Calculated properties

We ran PBE0-D3(BJ) on the gas-phase reaction Ir(CO)3(NO) → Ir(CO)2(NO) + CO (remark: not checked against measurements) and found that its DH_298 (bond dissociation enthalpy) is 135.8 kJ mol⁻¹ and its ΔS of reaction at T = 298 K and p = 1 bar is 163 J/(mol K). We ran CCSD(T)//PBE0-D3(BJ) on the gas-phase reaction MnBr(CO)5 → MnBr(CO)4 + CO and found that its DH_298 (bond dissociation enthalpy) is 121.2 kJ mol⁻¹.